First-principles data

According to r²SCAN, tetragonal WPt$_{12}$Sn$_3$ in P4/mmm, no. 123 has a W 5d projected DOS at the Fermi level (states/eV per W atom) of 1.61, a Pt 5d projected DOS at the Fermi level (states/eV per Pt atom) of 0.29, a Sn 5s projected DOS at the Fermi level (states/eV per Sn atom) of 0.017 and a Sn 5p projected DOS at the Fermi level (states/eV per Sn atom) of 0.29.

At the r²SCAN level, Cr3Ir7 in C2/m shows a Cr 3d projected DOS at the Fermi level (states/eV per Cr atom) of 0.62 and an Ir 5d projected DOS at the Fermi level (states/eV per Ir atom) of 0.57.

At the r²SCAN level, TmCo2B2C in I4/mmm shows a Tm 5d projected DOS at the Fermi level (states/eV per Tm atom) of 0.19, a Co 3d projected DOS at the Fermi level (states/eV per Co atom) of 0.98, a B 2p projected DOS at the Fermi level (states/eV per B atom) of 0.085 and a C 2p projected DOS at the Fermi level (states/eV per C atom) of 0.15.

According to r²SCAN, orthorhombic LaY$_5$Sc$_2$ in Pbam, no. 55 has a La 5d projected DOS at the Fermi level (states/eV per La atom) of 0.95, a La 4f projected DOS at the Fermi level (states/eV per La atom) of 0.11, an Y 4d projected DOS at the Fermi level (states/eV per Y atom) of 0.88 and a Sc 3d projected DOS at the Fermi level (states/eV per Sc atom) of 0.82.